Computed values

Compound & System & Theory & Remark & C 1s core ionization energy (relative to the vacuum level of the surface with no adsorbate, calibrated using one experimental peak) [eV] \\
\hline
SiO₂ (amorphous, 4.1 surface OH per nm²) & C atom (in C3H10N, which has no bond to the surface; bonded to 2 H, N and C) of reacted HNEtMe (turned into C3H10N (with H from the slab, with no bond to the surface)), at a coverage of 0.69/nm² & HSE06 ΔSCF on r²SCAN+rVV10 geometries & its lab check passed, but had no case like this; one small patch, and a learned potential made the glass; the surface is metastable, as it has a lower form; other products may be lower & 292.15 \\